Simulation summary

Al2Cu3Co2 (11-20) surface (No. 160), 6.5 Å thin film | DFT (r2SCAN) | work function 4.37 eV
Ga2Au3Y (No. 2), neutral Y-on-Au antisite defect (next to 3 Au, 5 Ga and 2 Y), calculated in a cell of 24 atoms | hybrid DFT (HSE06) | mean density of states in a window of roughly ±0.4 eV centred on E_F 0.312 states/eV per atom
ZrTe3 (No. 11) | DFT (LDA) | mean density of states in a window of roughly ±0.4 eV centred on E_F 0.327 states/eV per atom
Ga2InTe2Se (No. 8), freestanding sheet, 1L | HSE06+D3 | cleavage energy 0.18 J/m²